Crystal & Space group & Functional & Result \\
\hline
Hf$_4$AgSi$_4$ & No. 12 & r²SCAN & V$_{zz}$ at the Ag nucleus -4.17 ×10²¹ V/m²; (V$_{xx}$ − V$_{yy}$)/V$_{zz}$ at the Ag site 0.24 \\
EuNiGe & P21/c & r²SCAN & V$_{zz}$ at the Eu nucleus -3.34 ×10²¹ V/m²; (V$_{xx}$ − V$_{yy}$)/V$_{zz}$ at the Eu site 0.16; magnitude of C$_Q$(Eu) 73.0 MHz; position of the highest-frequency peak in the europium NQR spectrum 21.8 MHz; V$_{zz}$ at the Ni nucleus 2.59 ×10²¹ V/m²; (V$_{xx}$ − V$_{yy}$)/V$_{zz}$ at the Ni site 0.95 \\